| formula | functional | result |
|---|---|---|
| Σ11(332) GB in W with interstitial O (site 3) and substitutional H (open site) | r²SCAN (our DFT code, on a learned potential's structure, coarse mesh) | segregation energy per defect -1.41 eV; boundary energy 0.646 J/m² |
| oxygen adsorbed on a single atomic layer of platinum on iridium (111) subjected to -2% strain | the mean of r²SCAN and BEEF-vdW | O adsorption energy at 1/4 ML -0.502 eV; O adsorption energy from 1/4 to 1/2 ML 0.213 eV; change in work function at 1/4 ML 0.38 eV; upright O vibration at 1/4 ML 470 cm⁻¹; energy of swapping the top two layers under oxygen -0.12 eV/atom |
| Ir Σ9(114) GB + V_Ir (tight site) | PET-MAD (a learned potential) | segregation energy per defect 0.000695 eV; boundary energy 2.31 J/m²; excess volume 0.543 Å |
| B(OH) + H3Si–SiH2OH insertion reaction | CCSD(T) at the basis limit | insertion barrier 32.13 kJ/mol; reaction energy -181.23 kJ/mol; singlet-triplet gap of the attacker 299.75 kJ/mol |
| Al jump along Si(0)-Si(2+)-O in model A of the SiO2/Si(001) interface (entry 54, with Si-Si bond length 2.40 Å and Si-O-Si bond angle 148°) | HSE06 hybrid DFT | formation energy relative to the atom in crystalline Si 2.77 eV; energy change in the hop -1.62 eV |
| In_Si at the a-Ti0.33Si0.67/Si contact (plane 2, site 1, 4 Si neighbours, sample 2) | a tunnelling model on r²SCAN (VASP, relaxed) | log10 of the contact resistivity in Ω cm² -9.11 |
| Pb hopping along Si⁰-Ge(for Si³⁺)-S(for O) at a Si(001)/SiO2 interface, model A (entry 1: Si-Si 2.39 Å, Si-O-Si 118°) at +2.5% strain | HSE06 hybrid DFT | formation energy relative to the atom in crystalline Si 2.56 eV; energy change in the hop -0.928 eV |
| B for Si in the film (site 2, with 3 Ti and 2 Si as neighbours) at a contact of amorphous Ti0.33Si0.67 on Si, sample 3 | r²SCAN (VASP, relaxed) | segregation energy from the bulk -0.757 eV; shift of the electron barrier 0.0431 eV; volume added by the dopant 0.237 Å³ |
| Ga for Si in plane 2 (site 1, with 4 Si as neighbours) at a contact of amorphous Zr0.50Si0.50 on Si, sample 1 | a tunnelling model on r²SCAN (VASP, relaxed) | log10 of the contact resistivity in Ω cm² -9.09 |
| carbon migrating along the S-Si(IV)-O linkage with sulfur in place of oxygen at the interface between Si(110) and SiO2 at a strain of -5.0% (model A, around site 8, Si-O-Si angles of 129° and 153°) | PET-MAD (a learned potential) | formation energy relative to the atom in crystalline Si 3.45 eV; energy change in the hop 0.816 eV |
| a Σ3(112) grain boundary in Cu with O in hole 1 and O in hole 3 | r²SCAN (our DFT code, on a learned potential's structure, mesh ang: 32) | segregation energy per defect -0.978 eV; boundary energy -1.33 J/m² |
| Cu Σ19(116) GB with a loose-site vacancy | r²SCAN (our DFT code, relaxing) | segregation energy per defect -0.161 eV; boundary energy 1.22 J/m²; excess volume 0.532 Å |
| As hopping along Si³⁺-O-Ge(for Si⁴⁺) at a Si(001)/SiO2 interface, model B (across 10: Si-O-Si 138°) | HSE06 hybrid DFT | energy change in the hop -1.02 eV; migration barrier 0.286 eV |
| C-segregated Σ5(210) boundary in Mo (interstitial position 1) | PET-MAD (a learned potential) | segregation energy per defect -2.17 eV; excess volume 0.324 Å |
| oxygen on a monolayer of Ni on Os(0001) at -3% strain | r²SCAN (VASP, four layers) | O adsorption energy at 1/4 ML -2.83 eV; O adsorption energy from 1/4 to 1/2 ML -2.26 eV; O adsorption energy from 1/2 to 1 ML -0.932 eV |
| Ge diffusion via the O–Ge–O path, with Ge substituted for Si⁴⁺, at the +1.0%-strained SiO2/Si(001) interface (model A, hop around site 1, ∠Si–O–Si = 118° and 132°) | PET-MAD (a learned potential) | formation energy relative to the atom in crystalline Si 3.04 eV; energy change in the hop -0.626 eV |
| Si-site Al at the junction of amorphous Ti0.50Si0.50 with Si (sample no. 1, layer 3, site no. 4, local environment: 1 Ti, 4 Si) | HSE06 + spin-orbit coupling | segregation energy from the bulk -1.53 eV; shift of the electron barrier 0.335 eV |
| In_Ge at the a-Ti0.33(Si,Ge)0.67/Si0.5Ge0.5 interface (layer 3, site 4, neighbors: 1 Ti + 1 Ge + 3 Si, sample 4) | r²SCAN (VASP, relaxed, spin orbit: False) | segregation energy from the bulk -0.565 eV; shift of the electron barrier 0.437 eV; volume added by the dopant 6.50 Å³ |
| As replacing Ge at site 1 of an amorphous Ti0.50(Si,Ge)0.50 film in contact with Si0.5Ge0.5 (sample 1, coordination: 1 Ti, 3 Ge, 1 Si) | r²SCAN (VASP, relaxed) | segregation energy from the bulk -0.582 eV; shift of the electron barrier -0.128 eV; volume added by the dopant 3.57 Å³ |
| oxygen adsorbed on a single atomic layer of titanium on rhenium (0001) subjected to +2% strain | the mean of r²SCAN and BEEF-vdW | O adsorption energy at 1/4 ML -6.42 eV; energy of swapping the top two layers under oxygen 1.0 eV/atom |
| -4.9%-strained tungsten (110) surface with adsorbed O atoms | PET-MAD (a learned potential) | O adsorption energy at 1/4 ML -4.66 eV; O adsorption energy from 1/4 to 1/2 ML -4.78 eV; O adsorption energy from 1/2 to 1 ML -4.17 eV; upright O vibration at 1/4 ML 544 cm⁻¹ |
| As for Si in plane 2 (site 1, with 1 Ti and 4 Si as neighbours) at a contact of amorphous Ti0.50Si0.50 on Si, sample 11 | PET-MAD (a learned potential, unrelaxed) | segregation energy from the bulk -0.019 eV |
| Σ = 13 (320) molybdenum grain boundary with one S atom in place of the loosely packed Mo atom and another in place of the tightly packed one | LDA (SIESTA, on a learned potential's structure, basis: double-ζ polarised, mesh ang: 28, transmission mesh ang: 130) | specific resistance 0.94 fΩ m² |
| lithium jump along O–Si(IV)–P, with phosphorus replacing oxygen, in model E of the amorphous SiO2 network (site 20, Si–O–Si angles of 120° and 127°) | r²SCAN (CP2K, on a learned potential's structure) | energy change in the hop -0.198 eV; migration barrier 0.534 eV |
| Si-site Ga at the junction of amorphous Ti0.33Si0.67 with Si (sample no. 2, layer 1, site no. 3, local environment: 2 Ti, 4 Si) | a tunnelling model on HSE06 + spin-orbit coupling | log10 of the contact resistivity in Ω cm² -8.85 |
| Si atom jump along Si(0)–Si(2+)–O (entry 7, d(Si–Si) = 2.40 Å, θ(Si–O–Si) = 136°) in Si(001)/SiO2 interface model A | PET-MAD (a learned potential) | formation energy relative to the atom in crystalline Si 3.21 eV; migration barrier 0.662 eV |
| (10-12) boundary between ruthenium grains with interstitial carbon impurities in cavities 1 and 2 | PET-MAD (a learned potential) | segregation energy per defect -0.214 eV; boundary energy 0.339 J/m²; excess volume 0.766 Å |
| Se_Si at the a-Ti0.33(Si,Ge)0.67/Si0.5Ge0.5 contact (sample 4, plane 4, site 1, neighbours: 1 Ge, 3 Si) | a tunnelling model on HSE06 + spin-orbit coupling | log10 of the contact resistivity in Ω cm² -9.39 |
| Se for Si in plane 1 (site 3, with 3 Ti and 3 Si as neighbours) at a contact of amorphous Ti0.50Si0.50 on Si, sample 23 | r²SCAN (VASP, relaxed) | segregation energy from the bulk -2.42 eV; shift of the electron barrier 0.0688 eV; volume added by the dopant 3.45 Å³ |
| Cu Σ9(221) GB with S segregated to the spacious substitutional site | PET-MAD (a learned potential) | segregation energy per defect -0.0848 eV; excess volume 0.985 Å |
| Rb diffusion via the O-Si⁴⁺-O pathway in amorphous SiO2 (model D, site 16, Si-O-Si bond angles of 115° and 123°) | PET-MAD (a learned potential) | formation energy relative to the atom in crystalline Si -7.51 eV; energy change in the hop -1.02 eV |
| amorphous Ni0.50Si0.50 contact on Si (sample 3) with Ga in place of the Si atom at site 10 in the film (adjacent to 7 Ni and 2 Si) | r2SCAN meta-GGA | volume added by the dopant 0.978 Å³; energy left once the dopant is taken out 0.0010 eV; volume change left once the dopant is taken out, in size 0.39 Å³ |